Computed values

When Hf$_{2}$ZrTiO$_{8}$ in P2/m (+0.5% uniaxial strain along [001]) is calculated with DFT-HSE06, the theoretical smallest valence-to-conduction band gap at the same k-point is 3.977 eV.

When Ba2PbTi3O9 in P-3m1 is calculated with MACE-MPA-0+D3(BJ) (machine-learned potential), the average volume per atom is 12.7 Å3/atom.

When stishovite (SiO2) in P42/mnm (+3% uniaxial strain along [100], other dimensions held) is calculated with DFT-PBEsol, the lowest zone-centre optic mode frequency (negative when imaginary) is 228.2 1/cm and the mean electronic dielectric constant ε$_{∞}$ is 3.503. Measurements on unstrained SiO2 (phase not stated) find an electronic permittivity of 2.3 (square of refractive index).

We ran MACE-MPA-0 (machine-learned potential) on SnHfSi2O8 in Cmmm (on the lattice of SnGeSi2O8) (remark: without LO-TO splitting) and found that its top zone-centre optical mode is 926 1/cm.